DFT results

Ru3PtAl4 intermetallic (space group R-3m), (11-20) surface, slab thickness = 8.4 Å | r2SCAN+SOC | calculated band gap: 0.00 eV
CrRh2 (space group I4/mmm), (101) surface, 12.9 Å film | r2SCAN+rVV10 | work function: 4.59 eV
ZnSe (space group R3m), neutral Zn vacancy (site 2 of 4), 32-atom cell, Se-rich | hybrid DFT (HSE06) (remark: doubtful: it includes the strain energy of another functional's geometry) | defect formation energy: 2.53 eV
H3OBr (space group R3m), sheet, 2 layers | r2SCAN+rVV10 | cleavage energy: 0.24 J/m2
yttrium scandium indium nitride (Y2Sc2In3N7) (space group R3m), neutral point defect v_{In} (site 1 of 3), vs. pure elements, 42 atoms/cell | hybrid DFT (HSE06) (remark: doubtful: it includes the strain energy of another functional's geometry) | defect formation energy: 6.61 eV
hafnium iron germanide (HfFe4Ge2) (space group P42/mnm) | DFT (r2SCAN) | net moment: 1.38 μB/atom
BrRhTe, neutral point defect v_{Te} in a sheet, vs. pure elements, 36 atoms/cell | SevenNet-0 (machine-learned potential) (remark: doubtful) | defect formation energy: 1.97 eV
Pd8InGa2 intermetallic (space group Immm), point defect Ni_{Pd} (next to 2 Ga, 2 In and 7 Pd), substituted fraction x = 1/24 | DFT (r2SCAN) | lattice constant a: 4.087 Å | lattice constant b: 6.856 Å | lattice constant c: 12.09 Å | mean distance from the doped site to its 11 nearest neighbours: 2.739 Å | change in volume per atom: -0.858 %
Cd2Mg2S3Se (010) (space group Cm), slab thickness = 8.2 Å | DFT-PBEsol | surface energy: 0.45 J/m2
UO2F2 (uranyl fluoride), point defect H_{F} in a sheet, substituted fraction x = 1/14 | HISS | ionization energy: 10.47 eV
cobalt zinc germanide (Co2ZnGe) (space group P4/mmm) | MACE-MPA-0 (machine-learned potential) | bulk modulus: 181 GPa
Cu2ZnSiS3Se (space group Cm) | PET-MAD-S 1.6 (machine-learned potential) | energy of formation: -0.65 eV/atom
gold tin antimonide (AuSn2Sb) (space group R3m), (11-20) surface, slab thickness = 4.1 Å | DFT-PBEsol | work function: 4.66 eV
Co7Cu3 intermetallic (space group P3m1), point defect Li_{Cu} (site 1 of 3), Li doping level: 16.7% | DFT (r2SCAN) | lattice constant a: 2.477 Å | lattice constant c: 20.64 Å | mean distance from the doped site to its 12 nearest neighbours: 2.554 Å | change in volume per atom: 0.594 %
calcium manganese nitride (Ca3MnN3) (space group Cmcm) | DFT (r2SCAN) | largest spin moment on one atom: 1.664 μB
barium scandium oxide (Ba2ScO4) (space group I4/mmm), (001) surface, slab thickness = 6.6 Å | hybrid DFT (HSE06) (remark: doubtful: it includes the strain energy of another functional's geometry) | surface energy: 0.49 J/m2